monoclinic O<sub>2</sub>Zr (P2<sub>1</sub>/c), Al<sub>Zr</sub>, spin magnetic moments of 2 and 1 μB in charge states +1 and 0, respectively / DD-r2SCAN (remark: the same atoms are lower as another defect; such values missed their lab check) / vertical optical emission energy, conduction band to defect, charge +1 before capture: 3.75 eV
wurtzite GaN, Ag<sub>Ga</sub>, spin magnetic moments of 3 and 2 μB in charge states +1 and 0, respectively / HISS (remark: such values missed their lab check) / vertical optical emission energy, conduction band to defect, charge +1 before capture: 2.66 eV / optical ionization energy (vertical) for electron detrapping from charge 0: 3.49 eV / vertical emission energy for radiative capture of a hole by the defect in charge state 0: 0.57 eV / vertical excitation energy from the VBM to the defect level, initial charge state +1: 1.39 eV
β-N<sub>4</sub>Si<sub>3</sub>, C<sub>N</sub>, N site, CN = 3 (Si), d<sub>avg</sub> = 1.74 Å, M = 1 μB (q = 0), 0 μB (q = -1), metastable at q = 0 / DD-r2SCAN (remark: such values missed their lab check) / vertical optical emission energy, conduction band to defect, charge 0 before capture: 3.48 eV / optical ionization energy (vertical) for electron detrapping from charge -1: 5.16 eV / vertical emission energy for radiative capture of a hole by the defect in charge state -1: 1.79 eV / vertical excitation energy from the VBM to the defect level, initial charge state 0: 3.47 eV
monoclinic HfO2 (P21/c), C on O's site next to interstitial H, on the O site with 4 Hf neighbours at a mean 2.20 Å, net spin 1 μB at charge 0 and 0 μB at charge -1, in a metastable form at charge 0 / HISS (remark: one charge is never the lowest (negative U); such values missed their lab check) / vertical optical emission energy, conduction band to defect, charge 0 before capture: 2.17 eV / optical ionization energy (vertical) for electron detrapping from charge -1: 4.44 eV
beta-Ga<sub>2</sub>O<sub>3</sub> (C2/m), Cr<sub>Ga</sub>, Ga site, CN = 4 (O), d<sub>avg</sub> = 1.84 Å, M = 1 μB (q = +2), 2 μB (q = +1), metastable at q = +1 / DD-r2SCAN (remark: such values missed their lab check) / vertical optical emission energy, conduction band to defect, charge +2 before capture: 2.90 eV / optical ionization energy (vertical) for electron detrapping from charge +1: 5.39 eV
GaInO<sub>4</sub>Zn (P2/m), (V<sub>O</sub> + V<sub>Ga</sub>) complex, cation-ordered model, O sublattice site surrounded by 2 Ga + 2 Zn at 1.99 Å on average, spin moment 1 μB at charge +2 and 2 μB at charge +1, higher-energy local minimum at charge +2 / HSE (remark: may be a broken-symmetry spin state; one charge is never the lowest (negative U); such energies were too low in their lab check) / vertical optical emission energy, conduction band to defect, charge +2 before capture: 1.70 eV / vertical excitation energy from the VBM to the defect level, initial charge state +2: 1.32 eV
α-quartz O<sub>2</sub>Si, (H<sub>i</sub> + Hf<sub>Si</sub>) complex, total magnetic moment 1 μB for q = 0 and 0 μB for q = -1, metastable configuration at q = 0 / HSE (remark: one charge is never the lowest (negative U); such energies were too low in their lab check) / vertical optical emission energy, conduction band to defect, charge 0 before capture: 0.70 eV / optical ionization energy (vertical) for electron detrapping from charge -1: 5.96 eV / vertical emission energy for radiative capture of a hole by the defect in charge state -1: 1.86 eV / vertical excitation energy from the VBM to the defect level, initial charge state 0: 7.12 eV
diamond cubic Si (Fd-3m), Hf<sub>i</sub>, spin magnetic moments of 2 and 3 μB in charge states +2 and +1, respectively / HSE (remark: the spin is unsure; such energies were too low in their lab check) / vertical optical emission energy, conduction band to defect, charge +2 before capture: 0.72 eV / optical ionization energy (vertical) for electron detrapping from charge +1: 0.88 eV / vertical emission energy for radiative capture of a hole by the defect in charge state +1: 0.26 eV / vertical excitation energy from the VBM to the defect level, initial charge state +2: 0.42 eV
4H-CSi, Au<sub>Si</sub>, hexagonal Si site, spin moment 3 μB in charge state 0 and 2 μB in charge state -1 / r²SCAN (remark: such energies were too low in their lab check) / vertical optical emission energy, conduction band to defect, charge 0 before capture: 1.11 eV / optical ionization energy (vertical) for electron detrapping from charge -1: 1.60 eV / vertical emission energy for radiative capture of a hole by the defect in charge state -1: 1.00 eV / vertical excitation energy from the VBM to the defect level, initial charge state 0: 1.50 eV
wurtzite AlN (P63mc), Sn on Al's site, net spin 1 μB at charge 0 and 0 μB at charge -1 / HISS (remark: one charge is never the lowest (negative U); such values missed their lab check) / vertical optical emission energy, conduction band to defect, charge 0 before capture: 0.15 eV / optical ionization energy (vertical) for electron detrapping from charge -1: 3.13 eV / vertical emission energy for radiative capture of a hole by the defect in charge state -1: 3.49 eV / vertical excitation energy from the VBM to the defect level, initial charge state 0: 6.47 eV
MgO (Fm-3m), P on O's site, net spin 1 μB at charge 0 and 0 μB at charge -1 / HSE (remark: such energies were too low in their lab check) / vertical optical emission energy, conduction band to defect, charge 0 before capture: 2.31 eV / optical ionization energy (vertical) for electron detrapping from charge -1: 4.46 eV / vertical emission energy for radiative capture of a hole by the defect in charge state -1: 2.08 eV / vertical excitation energy from the VBM to the defect level, initial charge state 0: 4.23 eV
bixbyite In2O3 (Ia-3), vacancy of In, on the In site with 6 O neighbours at a mean 2.19 Å, net spin 3 μB at charge +2 and 2 μB at charge +1 / DD-r2SCAN (remark: the same atoms are lower as another defect; the spin is unsure; such values missed their lab check) / vertical optical emission energy, conduction band to defect, charge +2 before capture: 1.21 eV / optical ionization energy (vertical) for electron detrapping from charge +1: 3.44 eV
diamond-cubic Ge (Fd-3m), vacancy of Ge next to interstitial F, net spin 1 μB at charge 0 and 2 μB at charge -1 / HSE (remark: the spin is unsure; such energies were too low in their lab check) / vertical optical emission energy, conduction band to defect, charge 0 before capture: 0.36 eV / optical ionization energy (vertical) for electron detrapping from charge -1: 0.58 eV / vertical emission energy for radiative capture of a hole by the defect in charge state -1: 0.21 eV / vertical excitation energy from the VBM to the defect level, initial charge state 0: 0.43 eV
α-Al2O3 (R-3c), Sb on Al's site, net spin 1 μB at charge +1 and 0 μB at charge 0 / HISS (remark: one charge is never the lowest (negative U); such values missed their lab check) / vertical optical emission energy, conduction band to defect, charge +1 before capture: 2.96 eV / optical ionization energy (vertical) for electron detrapping from charge 0: 6.24 eV / vertical emission energy for radiative capture of a hole by the defect in charge state 0: 3.20 eV / vertical excitation energy from the VBM to the defect level, initial charge state +1: 6.48 eV